DFT results

According to PET-OMat-S (machine-learned potential), LaPdIn2Si (Imm2) has a volume per atom of 22.6 Å3/atom.
According to WC, GaAl5SbAs5 (P3m1) (biaxially strained by -4.5% in the (0001) plane, cell otherwise fixed) has an elastic strain energy of 56.48 meV/atom and a direction-averaged in-plane stress σip (positive for tension) of -9.169 GPa.
At the SevenNet-l3i5 (machine-learned potential) level, MgTiCuZn (F-43m) (+2% biaxial strain in the (110) plane) shows a lowest zone-centre optic mode frequency (negative when imaginary) of 107.4 1/cm.
At the HISS level, Ce3AlN (Pm-3m) shows a net magnetic moment μ of 0.64 μB per atom.
At the PET-OMat-S (machine-learned potential) level, Mg3HgS4 (Cmmm) shows a modulus of rigidity (Hill average) of 25.35 GPa, a VRH Young's modulus of 68.15 GPa, a Poisson's ratio νH in the Hill approximation of 0.344, a longitudinal sound velocity vl (polycrystalline) of 4.928 km/s, a polycrystalline transverse sound velocity of 2.403 km/s and a Debye temperature from elastic constants of 301.2 K.
At the r2SCAN meta-GGA level, LiTaSe2 (P-6m2) shows a formation energy per atom of -1.07 eV per atom.
According to PET-MAD-S 1.6 (machine-learned potential), Mo5Al (Cmmm) has a formation energy per atom of -0.05 eV per atom.
According to DFT-LDA, L12 Fe3Ga (+2% (001) biaxial strain) has a lowest zone-centre optic mode frequency (negative when imaginary) of 180.6 1/cm.